First-principles data

[r2SCAN] Si: silicon with 1 In and 2 Si added, in charge state +2, structure 4b2a61: energy from the start = 0.00 eV
[PBEsol] HfO2: polar orthorhombic HfO2 with 1 O, 1 Y and 2 H added, and 1 Hf removed, in charge state +1, structure b90c49: energy from the start = -0.21 eV